Computed values

Q: What does MACE-MPA-0 (machine-learned potential) give for As1 Bi1 Ca1 O6 [P312, trigonal]?
A: The heat of formation is -1.71 eV atom⁻¹.

Task: estimate the GGA-PBEsol result for Cd1 Mg1 Te5 Zn3 [Imm2, orthorhombic].
Answer: heat of formation -0.47 eV atom⁻¹

Task: estimate the MACE-MPA-0 (machine-learned potential) result for ScLaZnIn [F-43m].
Answer: heat of formation -0.37 eV atom⁻¹

Q: What does PBEsol+D3(BJ) give for Al1 As1 In2 P2 [I$\bar{4}$m2, tetragonal] (remark: doubtful: it includes the strain energy of another functional's geometry)?
A: The heat of formation is -0.24 eV atom⁻¹.

Q: What does LDA give for ZrHfS3Te [P3m1]?
A: The heat of formation is -1.48 eV atom⁻¹.

Task: estimate the r²SCAN result for Co1 K2 O4 Y1 [Pm, monoclinic].
Answer: heat of formation -2.02 eV atom⁻¹

Q: What does r²SCAN give for Cs1 Ga1 H6 Li1 Rb1 [P3m1, trigonal]?
A: The heat of formation is -0.25 eV atom⁻¹.

Q: What does r²SCAN give for Ag2 Al1 La2 [Immm, orthorhombic]?
A: The heat of formation is -0.34 eV atom⁻¹.